Computed values

compound & space group & case & method & remark & result \\
\hline
RbCaCl3 & P4/mbm & (101) surface, 4.4 Å film & r2SCAN meta-GGA & - & electron affinity 1.21 eV \\
C15 Ni$_{2}$Sc & - & hafnium at the scandium position, 1 in 8 & r2SCAN meta-GGA & doubtful: the average over energy may be far from the value at the Fermi level itself, and can even change the other way & density of states within about 0.4 eV of the Fermi level 0.741 states/eV per atom \\